Computed values

[rev-vdW-DF2] SiCl3(ads) on the mixed Ni–Si termination of NiSi(010) (unit cell edges b < a < c): shortest silicon-silicon bond from adsorbate to surface = 2.34 angstrom, minimum bond length from adsorbed-species chlorine to surface nickel = 2.54 angstrom, longest Cl-Si bond length in the adsorbate = 2.12 angstrom
[r2SCAN+rVV10//rev-vdW-DF2] cyclo[CH(SiI2)CHCHCHCH]* → Cp(ads) + SiI2* on the Si-terminated (10-12) surface of NbSi2 (remark: not checked against measurements; a bond is so stretched that an adsorbate may be little more than its pieces; the surface itself rearranges): energy change of the surface reaction, each species adsorbed on its own = 0.19 eV
[r2SCAN+rVV10 with HSE06 band edges] 2H-MoSe2 in P63/mmc, Zn on Mo's site, in the growth that favours it most, with chemical potentials relative to the elements of -1.66 eV for Zn and -2.27 eV for Mo (remark: not checked against measurements): E_form at the VBM (q = +2) = 4.40 eV, E_form at the VBM (q = +1) = 3.86 eV, E_form at the VBM (q = 0) = 3.99 eV, E_form at the VBM (q = -1) = 4.15 eV, E_form at the VBM (q = -2) = 5.21 eV, formation energy with the Fermi level at midgap = 3.46 eV
[HSE06] SiO2 on strain-relaxed Si0.5Ge0.5(001), Si atom (bonded to 1 O at 1.68 Å and 3 Si at 2.33 to 2.44 Å; 0.8 Å into the Si0.5Ge0.5 from the interface) in a stack (remark: one small model of the interface; the alloy is an ordered stand-in): ground-state Si partial charge from intrinsic atomic orbitals = 0.49 e
[r2SCAN] substitutional fluorine impurity (F_O) in amorphous In-Ga-Zn-O of composition In:Ga:Zn = 5:1:6, replacing O that was bonded to In at 1.99, 2.19, 2.20 and 2.24 Å, Fermi energy at the conduction band edge, with respect to ½F2 and ½O2 (remark: a learned potential made the glass; not checked against measurements; one site in one model; in a larger cell the conduction band may take its electrons): energy required to form the defect in charge state -1 = 0.45 eV
[r2SCAN+rVV10] LaCl3(10-10), reaction LaH3* → La vacancy + LaH3(g) at a top La atom (originally bonded to 8 Cl), 1.96 nm² surface cell (remark: not checked against measurements): energy change on desorption of the etch product = 5.54 eV
[r2SCAN+rVV10] NbCl5/anatase TiO2(101) adsorption system with a bare substrate, non-dissociative adsorption, θ = 0.86 nm⁻² (remark: at best metastable, as a reacted form is lower in r2SCAN+rVV10): adsorbate net charge from Bader analysis = -0.17 e, adsorption-induced change in vacuum level, ΔE_vac = 0.57 eV
[HSE06] wurtzite GaN in P63mc, interstitial W, charge +3, spin 1/2, about Cs symmetry, nucleus: Ga with 4 N at 1.91 to 2.02 Å, 2.91 Å from the atom with the most spin (remark: the isotropic part lacks core polarization): gallium-69 contact hyperfine constant = 19.0 MHz, ⁶⁹Ga anisotropic hyperfine parameter b (A∥ = a + 2b) = 0.76 MHz
[LC-ωPBE] a Si dangling bond (backed by two C and one N) near the interface of nitrided SiO2 on 4H-SiC(11-20), 0.6 Å into the 4H-SiC from interface 1, total charge 0, reaction: Si• + H2O → Si-OH + H (remark: one path at one site in one model; an end point may not be fully relaxed; not checked against measurements): reaction energy, ΔE = -0.03 eV
[r2SCAN-D4//ωB97X-D3(BJ)] bimolecular gas-phase abstraction step SiH3 + Al(CH3)2Cl → SiH3Cl + Al(CH3)2: 298 K reaction enthalpy = 63.0 kJ mol⁻¹
[B3LYP-D4/C-PCM] second transition state in the aqueous oxidation of the Ge-Si bond of Ge(SiH3)(OH)2-SiH3 (a cluster model of SiGe) by HO2⁻, 6 further explicit waters, etchant at 1 mol/L, multistep oxidation; at this point: Ge-O forms, Ge-Si breaks, O-O breaks and H transfer: Ge–Si(leaving group) distance = 2.751 angstrom, imaginary frequency magnitude = 179 cm⁻¹, length of the forming Ge–O bond = 2.700 angstrom, bond angle between the attacking and departing groups = 37 degrees
[ωB97M-V//ωB97X-D3(BJ)] the gas-phase dissociative electron attachment e⁻ + WF5(OiPr) → WF5 + OiPr⁻ (remark: not checked against measurements): thermochemical threshold at 0 K = 2.14 eV